Ba2Ir3O10 (C2/m), (100) surface, ending in half a plane of O over O by r2SCAN => tensile surface stress τ averaged over in-plane directions -0.1 N/m
BaFeNiAs2 (I-4m2), (001) surface, ending in half a plane of Ba over As by r2SCAN => tensile surface stress τ averaged over in-plane directions 0.6 N/m
magnesium sesquicarbide (Mg<sub>2</sub>C<sub>3</sub>) (C2/m, no. 12), (0 1 0) surface, Mg<sub>2</sub>C<sub>3</sub>-terminated, with Mg<sub>2</sub>C<sub>3</sub> beneath by r2SCAN => tensile surface stress τ averaged over in-plane directions 2.3 N/m
ZrHfN<sub>2</sub> (R-3m, no. 166), (0001) surface, terminated by half a layer of Zr, with N beneath by r2SCAN => tensile surface stress τ averaged over in-plane directions 1.1 N/m
Pd<sub>2</sub>LaSbP (P4/nmm, no. 129), (1 0 0) surface, Pd2LaSbP-terminated, with Pd2LaSbP beneath by r2SCAN => tensile surface stress τ averaged over in-plane directions 1.6 N/m
Pd<sub>9</sub>Mn<sub>7</sub> (I4/mmm, no. 139), (1 0 1) surface, terminated by half a layer of Mn<sub>2</sub>Pd<sub>2</sub>, with 2 Pd beneath by r2SCAN => tensile surface stress τ averaged over in-plane directions 0.8 N/m
Bi2InS4 (Pbam), (110) surface, ending in Bi over S by r2SCAN => tensile surface stress τ averaged over in-plane directions 0.2 N/m
Ba<sub>2</sub>Ge (Pnma, no. 62), (0 0 1) surface, Ba-terminated, with Ge beneath by r2SCAN => tensile surface stress τ averaged over in-plane directions 0.3 N/m
CdEu<sub>2</sub>As<sub>2</sub> (Cmc2<sub>1</sub>, no. 36), (0 1 0) surface, Eu-terminated, with As beneath by r2SCAN+rVV10 => tensile surface stress τ averaged over in-plane directions 0.0 N/m
trigonal magnesium bismuthide, (0001) surface, Mg-terminated, with Bi beneath by r2SCAN+rVV10 => tensile surface stress τ averaged over in-plane directions 0.1 N/m
SrCu2Ge2 (I4/mmm), (101) surface, ending in half a plane of Sr over Cu by r2SCAN => tensile surface stress τ averaged over in-plane directions 0.9 N/m
Sc<sub>7</sub>C<sub>5</sub> (C2/m, no. 12), (1 0 1) surface, Sc-terminated, with Sc and Sc beneath by r2SCAN => tensile surface stress τ averaged over in-plane directions 1.7 N/m
Sr<sub>6</sub>Li<sub>23</sub> (Fm-3m, no. 225), (1 1 0) surface, terminated by half a layer of Li, with 2 Sr beneath by r2SCAN => tensile surface stress τ averaged over in-plane directions 0.2 N/m
BaZn2Al2 (I4/mmm), (101) surface, ending in Zn over Al by r2SCAN => tensile surface stress τ averaged over in-plane directions 0.0 N/m
Al<sub>2</sub>MgSi<sub>2</sub> (P-3m1, no. 164), (0001) surface, terminated by half a layer of Mg, with Si beneath by r2SCAN => tensile surface stress τ averaged over in-plane directions -1.0 N/m
Cs3MgH5 (I4/mcm), (110) surface, ending in half a plane of Cs2H2 over Cs by r2SCAN => tensile surface stress τ averaged over in-plane directions 0.0 N/m
FeUSi (Pnma, no. 62), (0 0 1) surface, U-terminated, with Si beneath by r2SCAN => tensile surface stress τ averaged over in-plane directions -0.3 N/m
MnK<sub>2</sub>S<sub>2</sub> (Ibam, no. 72), (1 3 0) surface, K-terminated, with half a layer of S and KS beneath by r2SCAN+rVV10 => tensile surface stress τ averaged over in-plane directions 0.3 N/m
Pr<sub>5</sub>GeSi<sub>2</sub> (I4/mcm, no. 140), (0 0 1) surface, terminated by half a layer of Ge, with 2 Pr beneath by r2SCAN => tensile surface stress τ averaged over in-plane directions -0.1 N/m
CoZr<sub>5</sub>Sb<sub>3</sub> (P6<sub>3</sub>/mcm, no. 193), (0001) surface, terminated by half a layer of Zr<sub>2</sub>Co, with Zr<sub>3</sub>Sb<sub>3</sub> beneath by r2SCAN => tensile surface stress τ averaged over in-plane directions 1.9 N/m
BaGe2F6 (C2/c), (110) surface, ending in F over Ba by r2SCAN => tensile surface stress τ averaged over in-plane directions 0.1 N/m
Bi<sub>2</sub>PtPdSr (P2<sub>1</sub>/m, no. 11), (0 1 0) surface, Bi2PtPdSr-terminated, with Bi2PtPdSr beneath by r2SCAN+rVV10 => tensile surface stress τ averaged over in-plane directions 2.3 N/m
Mg8Ir2Au (C2/m), (010) surface, ending in Mg8Ir2Au over Mg8Ir2Au by r2SCAN => tensile surface stress τ averaged over in-plane directions 0.7 N/m
Ag2Ga (P-62m), (10-10) surface, ending in Ag over Ga, Ag and Ag2Ga by r2SCAN => tensile surface stress τ averaged over in-plane directions 1.8 N/m
AlAu<sub>2</sub> (Pnnm, no. 58), (0 1 0) surface, Au-terminated, with Al beneath by r2SCAN => tensile surface stress τ averaged over in-plane directions -0.4 N/m
RuLa<sub>5</sub>Te<sub>2</sub> (Pbam, no. 55), (0 1 0) surface, La-terminated, with Te beneath by r2SCAN+rVV10 => tensile surface stress τ averaged over in-plane directions 0.1 N/m
bismuthinite (bismuth trisulfide), (1 0 0) surface, S-terminated, with Bi beneath by r2SCAN+rVV10 => tensile surface stress τ averaged over in-plane directions 0.2 N/m
Ir<sub>2</sub>CaBa<sub>3</sub>O<sub>9</sub> (P-3m1, no. 164), (10-10) surface, terminated by half a layer of O, with O beneath by r2SCAN => tensile surface stress τ averaged over in-plane directions -0.8 N/m
Sc<sub>5</sub>Ge<sub>2</sub>Te<sub>2</sub> (Cmce, no. 64), (0 0 1) surface, terminated by half a layer of ScTe<sub>2</sub>, with Ge beneath by r2SCAN => tensile surface stress τ averaged over in-plane directions 0.3 N/m
Rh<sub>4</sub>LaSr (F-43m, no. 216), (1 0 0) surface, terminated by half a layer of Sr, with 2 Rh beneath by r2SCAN => tensile surface stress τ averaged over in-plane directions 2.0 N/m
RuYB<sub>2</sub> (Pnma, no. 62), (1 0 0) surface, Ru-terminated, with 2 B beneath by r2SCAN => tensile surface stress τ averaged over in-plane directions 0.1 N/m
B19 PtNb, (0 0 1) surface, Pt-terminated, with Nb beneath by r2SCAN => tensile surface stress τ averaged over in-plane directions 0.9 N/m